With r2SCAN+rVV10, we obtain for the (210) surface plane of BaSn$_{2}$Bi (P4/mmm) a workfunction of 3.26 eV. With DFT (r2SCAN), we obtain for the (0001) surface plane of Ti$_{3}$Si$_{2}$N$_{6}$ (R-3m) a workfunction of 5.10 eV. With DFT (r2SCAN), we obtain for the (010) surface of RhBi2 (P21/c) a workfunction of 4.30 eV. Calculations on the (11-26) surface of Zr4CuAl7 (R-3m) with DFT (r2SCAN) yield a workfunction of 4.03 eV. Calculations on the (221) surface plane of Heusler MgNi$_{2}$In (NSP calculation) with DFT (r2SCAN) yield a workfunction of 4.02 eV. With DFT (r2SCAN), we obtain for the (11-22) surface plane of Hf$_{2}$W$_{3}$Al (P6$_{3}$/mmc) a workfunction of 3.97 eV. Calculations on the (112) surface plane of WGa$_{3}$ (Immm) with DFT (r2SCAN) yield a workfunction of 4.60 eV. Calculations on the (001) surface plane of NiAuAl (P4/nmm) (NSP calculation) with r2SCAN+rVV10 yield a workfunction of 5.08 eV. With DFT (r2SCAN), we obtain for the (20-1) surface plane of Nb$_{2}$PSe$_{2}$ (P2$_{1}$/m) a workfunction of 4.89 eV. With DFT (r2SCAN), we obtain for the (001) surface plane of Er$_{4}$Mg$_{3}$Si$_{2}$ (P2/m) a workfunction of 3.50 eV. With DFT (r2SCAN), we obtain for the (010) surface plane of Sc$_{2}$ZrGe$_{3}$ (Cmcm) a workfunction of 3.02 eV. Calculations on the (21-30) surface plane of D019 Fe$_{3}$Sn (P6$_{3}$/mmc) with DFT (r2SCAN) yield a workfunction of 4.27 eV. Calculations on the (001) surface plane of LuZrSn (P4/nmm) with DFT (r2SCAN) yield a workfunction of 3.31 eV. With r2SCAN+rVV10, we obtain for the (0001) surface plane of Zr$_{2}$TiC$_{2}$ (P-3m1) a workfunction of 4.66 eV. Calculations on the (011) surface plane of Ti$_{2}$O$_{3}$ (Immm) with DFT (r2SCAN) yield a workfunction of 3.40 eV. Experiment gives Ti2O3 (R-3c) a work function of 3.9 eV (single crystal, (10-12) face, UHV cleaved). Calculations on the (100) surface of Ru3Nb4O14 (P42/mnm) with DFT (r2SCAN) yield a workfunction of 5.80 eV.